Calculations on Hf2ZrSTe3Se2 (Cm) with r2SCAN+rVV10 (remark: doubtful: it includes the strain energy of another functional's geometry) yield a mixing energy relative to Hf2ZrSSe5 and Hf2ZrSTe5 in the Cm structure of 6.269 meV atom⁻¹.